Compound  Space group  System  Theory  Remark  Result
cubic BN  F-43m  C interstitial, q = -1, 1 unpaired spin, defect density 1e20 cm⁻³, without phonon-carrier scattering  PBEsol (partly with r2SCAN force constants) + T-matrix and Boltzmann transport  the same calculation in r2SCAN missed its lab check on dopants that give free carriers; the defect's scattering is probably a little low; leaves out scattering by the defect's spin or reorientation; from a small supercell, whose images affect the defect strongly  reduction of the lattice thermal conductivity at 300 K 56 %; added thermal resistivity at 300 K 1.5 m K/kW
bare Ir(111) surface  -  loss peak (mostly the C-H stretch of CH3 bonded to N; the highest in wavenumber of 3 such) in the infrared difference spectrum (after less before, reacting groups only, field normal to the surface, 20 cm-1 line width) of the step NMe2* + H* → HNMe2 (earlier: HNMe2 dissociates at a bond to H), A<sub>cell</sub> = 1.0 nm²  r2SCAN+rVV10  such values missed their lab check in r2SCAN+rVV10; the product may have lower forms  harmonic wavenumber 3011 cm-1
GaN(10-10), with one NH2 on each top Ga and one H on each top N  -  band of the wag of NH2 bonded to Ga (one mode per cell) at the reacting site after the step N-H* + SiMe3(NMe2) → N-SiMe3* + HNMe2, 1.0 nm² cell  r2SCAN+rVV10  the product may have lower forms  harmonic wavenumber 709 cm-1; harmonic wavenumber with D in place of H 529 cm-1
Cl diffusion along the Σ7 (321)[-111] symmetric tilt grain boundary in bcc Mo  -  -  RPBE  the same calculation in r2SCAN missed its lab check  activation energy including any defect formation (along [-111]) 0.58 eV; activation energy including any defect formation (along [1-45]) 2.87 eV; activation energy in the easiest direction minus the bulk's -2.42 eV; activation energy in the easiest direction minus the bulk's, plus the segregation energy -4.27 eV